Simulation summary

With r2SCAN+rVV10, we obtain for Fe_3 cluster on monolayer MoS2 (lowest in energy among the heaped or upright isomers) a closest Fe···Fe contact within the cluster of 2.33 Å, a d_min(S_surf) of 2.13 Å, a total Bader charge of the cluster of 1.11 e, a Σm_Hirshfeld over the cluster atoms (spin only) of 8.6 μB and a cluster–support adhesion energy, E_adh (gas-phase cluster fixed in the adsorbed geometry as reference, positive for binding) of 3.07 eV.

With r2SCAN+rVV10, we obtain for a 4-atom iron nucleus on the clean TiN(100) surface (lowest in energy among the heaped or upright isomers) (remark: the heaped form may be barely stable, or a saddle) a closest Fe···Fe contact within the cluster of 2.26 Å, a d_min(N_surf) of 1.83 Å, a total Bader charge of the cluster of -0.13 e, a Σm_Hirshfeld over the cluster atoms (spin only) of 11.3 μB and a cluster–support adhesion energy, E_adh (gas-phase cluster fixed in the adsorbed geometry as reference, positive for binding) of 4.67 eV.